Calculated properties

compound, symmetry, case, functional, E_f [eV]
Sc₃ZrN₄, "Pm3̄m, No. 221", "neutral point defect V_N, N-rich", r2SCAN, 4.2